Simulation summary

r2SCAN+rVV10 predicts that hexagonal NbSe₂(0001)/tetragonal SnO₂(101) (remark: this method failed a lab check: work of separation) has a work per unit area to separate the interface into two free surfaces of 0.441 J/m^2.